First-principles data

Q: What does the learned potential PET-OMATPES, at its own relaxed structure and not DFT's give for trigonal MnAl2 intermetallic (space group P3112, no. 151)?
A: The volume in a learned potential, at its own relaxed structure is 14.05 Å³ per atom, the formation energy in a learned potential, at its own relaxed structures is -0.232 eV per atom and the energy above rivals in a learned potential, at its own relaxed structures is 60 meV per atom.

Q: What does r2SCAN give for cubic Mn4Co8Si3B (space group Pm-3m, no. 221)?
A: The density is 7.76 g/cm³, the energy above competing phases is 101 meV/atom, the cohesive energy is 4.77 eV/atom and the states at Fermi level is 0.32 per eV per atom.

Q: What does HSE06 give for TcAs4 (space group P-1)?
A: The computed band gap is 1.0 eV.

Task: estimate the r2SCAN result for La2MgZrSe6 (space group Pnnm) (no spin).
Answer: volume 25 Å³ per atom